Computed values

Fr2RhF5 in P4/mmm was studied in r2SCAN meta-GGA, where its lowest optical-branch frequency at the BZ center (negative for an imaginary mode) equals 41.46 1/cm.